DFT results

r²SCAN+rVV10 predicts that CdHg2In3Sb3Te3 in Cm (remark: doubtful: the gap is so narrow that the bands may be crossed or inverted) has a calculated lowest direct bandgap of 0.133 eV.
r²SCANh gives CuGa3P2Se2 in P-4m2 a calculated lowest direct bandgap of 1.447 eV.